Computed values

MgRh6P4 (P-6m2, No. 187) was studied in DFT-r2SCAN, where its compression modulus equals 222 GPa.

Within Boltzmann transport with scattering in proportion to the density of states (r2SCAN's bands fitted to HSE06's, with spin-orbit coupling), Ag2ZnSiSe3S (Cm) (temperature: 900, bands: hse06, doping: 19) is found to have a S (n_e = 10¹⁹ cm⁻³, T = 900 K, τ⁻¹ ∝ DOS) of -168 μV K⁻¹ and a Seebeck coefficient at 900 K and a hole concentration of 10¹⁹ cm⁻³ (scattering rate proportional to the DOS) of 455 μV K⁻¹.